With PBE, we obtain for Ni2Cu (space group I4/mmm) a crystal density of 8.927 g/cm³, an average nearest-neighbour interatomic distance of 2.475 angstrom, an a of 2.507 angstrom, a cell parameter along the c axis of 10.71 angstrom and a Ni-site bond length averaged over the 12 nearest neighbours of 2.503 angstrom.
Calculations on SiGe5P8 (space group Pm) with r2SCAN yield a crystal density of 3.331 g/cm³, an average nearest-neighbour interatomic distance of 2.298 angstrom, an a of 9.848 angstrom, a b-axis length of 3.750 angstrom, a cell parameter along the c axis of 9.892 angstrom and a β angle of the conventional unit cell of 119.3 degrees.
Calculations on InGaTe2 (space group P3m1) with r²SCAN+D3(BJ) yield a crystal density of 5.524 g/cm³, an average nearest-neighbour interatomic distance of 2.682 angstrom, an a of 4.190 angstrom, a cell parameter along the c axis of 26.08 angstrom and a Te-site bond length averaged over the 3 nearest neighbours of 2.760 angstrom.
Calculations on Ge2SbInSe5 (space group P3m1) with r²SCAN+rVV10 yield a crystal density of 5.817 g/cm³, an average nearest-neighbour interatomic distance of 2.706 angstrom, an a of 3.962 angstrom, a cell parameter along the c axis of 32.63 angstrom and an average first-shell bond length around the Se site of 2.844 angstrom.
With r2SCAN, we obtain for Ge3SiO8 (space group P2/m) a crystal density of 5.782 g/cm³, an average nearest-neighbour interatomic distance of 1.835 angstrom, an a of 4.354 angstrom, a b-axis length of 2.827 angstrom, a cell parameter along the c axis of 8.726 angstrom and a β angle of the conventional unit cell of 90.36 degrees.
Calculations on SrPbO3 (space group I4/mcm) with PBE yield a crystal density of 7.394 g/cm³, an average nearest-neighbour interatomic distance of 2.278 angstrom, an a of 5.933 angstrom, a cell parameter along the c axis of 8.747 angstrom and a shortest interatomic distance involving Pb of 2.187 angstrom. When SrPbO3 (orthorhombic distorted perovskite, Pnma) is measured, the density is 7.79 g/cm³.
With PBEsol, we obtain for Pb5C3Ge2 (space group P3m1) a crystal density of 8.954 g/cm³, an average nearest-neighbour interatomic distance of 2.448 angstrom, an a of 3.685 angstrom, a cell parameter along the c axis of 19.19 angstrom and an average first-shell bond length around the Pb site of 2.458 angstrom.
Calculations on HgMgSe2 (space group R3m) with r2SCAN yield a crystal density of 5.702 g/cm³, an average nearest-neighbour interatomic distance of 2.603 angstrom, an a of 4.303 angstrom, a cell parameter along the c axis of 20.86 angstrom and a shortest interatomic distance involving Hg of 2.665 angstrom.
Calculations on ZrVSe4 (space group P4/mmm) with PBEsol yield a crystal density of 5.997 g/cm³, an average nearest-neighbour interatomic distance of 2.714 angstrom, an a of 4.459 angstrom, a cell parameter along the c axis of 6.381 angstrom and a V-site bond length averaged over the 4 nearest neighbours of 2.699 angstrom.
With rev-vdW-DF2, we obtain for Mn2BiP2 (space group P63/mmc) a crystal density of 7.470 g/cm³, an average nearest-neighbour interatomic distance of 2.403 angstrom, an a of 3.259 angstrom, a cell parameter along the c axis of 18.41 angstrom and a Bi-site bond length averaged over the 6 nearest neighbours of 2.896 angstrom.
Calculations on NaI (space group Fm-3m) with PBEsol yield a crystal density of 3.813 g/cm³, an average nearest-neighbour interatomic distance of 3.196 angstrom, an a of 6.392 angstrom and an I-site bond length averaged over the 6 nearest neighbours of 3.196 angstrom. Experimentally, NaI (Fm-3m) has a density of 3.67 g/cm³ and a = 6.46 Å (rock-salt (B1), 298 K).
With r2SCAN, we obtain for Sn3PbSeS3 (space group Immm) a crystal density of 5.955 g/cm³, an average nearest-neighbour interatomic distance of 2.933 angstrom, an a of 8.344 angstrom, a b-axis length of 8.351 angstrom and a cell parameter along the c axis of 11.82 angstrom.
With PBE, we obtain for spinel Zr3N4 a crystal density of 5.692 g/cm³, an average nearest-neighbour interatomic distance of 2.141 angstrom, an a of 9.164 angstrom and an average first-shell bond length around the Zr site of 2.193 angstrom. In the lab, Zr3N4 (phase not stated) shows a density of 5.9 g/cm³.
With rev-vdW-DF2, we obtain for γ-GeTe a crystal density of 6.151 g/cm³, an average nearest-neighbour interatomic distance of 2.907 angstrom, an a of 11.99 angstrom, a b-axis length of 4.227 angstrom, a cell parameter along the c axis of 4.264 angstrom and a shortest interatomic distance involving Ge of 2.907 angstrom. In the lab, GeTe (R3m) shows a density of 6.2 g/cm³.
Calculations on Li2NiCuO4 (space group Imma) with PBEsol yield a crystal density of 4.812 g/cm³, an average nearest-neighbour interatomic distance of 1.942 angstrom, an a of 5.508 angstrom, a b-axis length of 5.577 angstrom, a cell parameter along the c axis of 8.991 angstrom and a shortest interatomic distance involving Ni of 1.902 angstrom.
Calculations on TaSbO5 (space group Pm) with PBE yield a crystal density of 6.426 g/cm³, an average nearest-neighbour interatomic distance of 1.938 angstrom, an a of 3.895 angstrom, a b-axis length of 3.863 angstrom, a cell parameter along the c axis of 6.819 angstrom and a β angle of the conventional unit cell of 105.5 degrees.
Calculations on MgCdZn2O4 (space group P4mm) with r²SCAN+rVV10 yield a crystal density of 5.558 g/cm³, an average nearest-neighbour interatomic distance of 2.026 angstrom, an a of 3.934 angstrom, a cell parameter along the c axis of 6.400 angstrom and a Zn-site bond length averaged over the 4 nearest neighbours of 2.032 angstrom.
With PBEsol, we obtain for SnVGe2 (space group P-4m2) a crystal density of 5.173 g/cm³, an average nearest-neighbour interatomic distance of 2.485 angstrom, an a of 4.229 angstrom, a cell parameter along the c axis of 5.653 angstrom and a V-site bond length averaged over the 4 nearest neighbours of 2.420 angstrom.
With PBE, we obtain for Zn5S3Se2 (space group Imm2) a crystal density of 5.051 g/cm³, an average nearest-neighbour interatomic distance of 2.395 angstrom, an a of 3.518 angstrom, a b-axis length of 17.72 angstrom, a cell parameter along the c axis of 6.127 angstrom and a Zn-site bond length averaged over the 6 nearest neighbours of 2.691 angstrom.
Calculations on MoCrSe6 (space group Fm-3m) with PBE yield a crystal density of 4.458 g/cm³, an average nearest-neighbour interatomic distance of 2.415 angstrom, an a of 9.749 angstrom and a Se-site bond length averaged over the 2 nearest neighbours of 2.437 angstrom.
With PBEsol, we obtain for YIn2N3 (space group P-3m1) a crystal density of 7.603 g/cm³, an average nearest-neighbour interatomic distance of 2.357 angstrom, an a of 3.369 angstrom, a cell parameter along the c axis of 8.011 angstrom and an In-site bond length averaged over the 6 nearest neighbours of 2.356 angstrom.
Calculations on Pb2HfTaO6 (space group P4/mmm) with LDA yield a crystal density of 10.88 g/cm³, an average nearest-neighbour interatomic distance of 2.173 angstrom, an a of 4.049 angstrom, a cell parameter along the c axis of 8.097 angstrom and a Ta-site bond length averaged over the 6 nearest neighbours of 2.010 angstrom.
With PBEsol, we obtain for K2Hg3Si2S8 (space group C2) a crystal density of 4.388 g/cm³, an average nearest-neighbour interatomic distance of 2.326 angstrom, an a of 9.523 angstrom, a b-axis length of 8.263 angstrom, a cell parameter along the c axis of 9.578 angstrom and a β angle of the conventional unit cell of 94.60 degrees.
With PBE, we obtain for Sr2SnTiO6 (space group Pmm2) a crystal density of 5.533 g/cm³, an average nearest-neighbour interatomic distance of 2.104 angstrom, an a of 4.027 angstrom, a b-axis length of 8.002 angstrom, a cell parameter along the c axis of 4.077 angstrom and a Sn-site bond length averaged over the 6 nearest neighbours of 2.043 angstrom.
Calculations on NbC (space group P-6m2) with PBE yield a crystal density of 7.495 g/cm³, an average nearest-neighbour interatomic distance of 2.276 angstrom, an a of 3.055 angstrom, a cell parameter along the c axis of 2.876 angstrom and a C-site bond length averaged over the 6 nearest neighbours of 2.276 angstrom. When NbC (cubic, Fm-3m) is measured, the density is 7.82 g/cm³ (theoretical (fully dense)).
Calculations on CoGe2TeO6 (space group Fm-3m) with PBE yield a crystal density of 5.773 g/cm³, an a of 7.896 angstrom and a Ge-site bond length averaged over the 12 nearest neighbours of 2.792 angstrom.
With PBEsol, we obtain for Hg2Mg3S4Se (space group R3m) a crystal density of 4.638 g/cm³, an average nearest-neighbour interatomic distance of 2.493 angstrom, an a of 4.116 angstrom, a cell parameter along the c axis of 49.87 angstrom and a Mg-site bond length averaged over the 4 nearest neighbours of 2.481 angstrom.
With PBE, we obtain for elpasolite Cs2LiLuCl6 a crystal density of 3.738 g/cm³, an average nearest-neighbour interatomic distance of 2.837 angstrom, an a of 10.55 angstrom and a Lu-site bond length averaged over the 6 nearest neighbours of 2.607 angstrom. Experiment gives it a = 10.409 Å (elpasolite).
Calculations on LiZnN (space group F-43m) (+1.6% biaxial strain in the (110) plane) with PBEsol yield a crystal density of 4.882 g/cm³, an average nearest-neighbour interatomic distance of 2.103 angstrom, a minimum distance from N to its nearest neighbors of 2.102 angstrom, a maximum first-shell bond length around nitrogen of 2.140 angstrom and a strain perpendicular to the (110) plane of -0.849 %. In experiments on unstrained LiZnN (antifluorite type, F-43m), the density is 4.61 g/cm³.
Calculations on MgCo5O6 (space group Cm) with PBE yield a crystal density of 4.840 g/cm³, an average nearest-neighbour interatomic distance of 1.970 angstrom, an a of 16.80 angstrom, a b-axis length of 3.247 angstrom, a cell parameter along the c axis of 5.219 angstrom and a β angle of the conventional unit cell of 90.09 degrees.
With PBE, we obtain for SbAgSn2Al2 (space group P-6m2) a crystal density of 6.273 g/cm³, an average nearest-neighbour interatomic distance of 2.933 angstrom, an a of 5.004 angstrom, a cell parameter along the c axis of 6.361 angstrom and an Al-site bond length averaged over the 11 nearest neighbours of 3.165 angstrom.
Calculations on Co3PdGeSi3 (space group Pm) with PBEsol yield a crystal density of 7.317 g/cm³, an average nearest-neighbour interatomic distance of 2.292 angstrom, an a of 5.284 angstrom, a b-axis length of 3.154 angstrom, a cell parameter along the c axis of 5.993 angstrom and a β angle of the conventional unit cell of 90.52 degrees.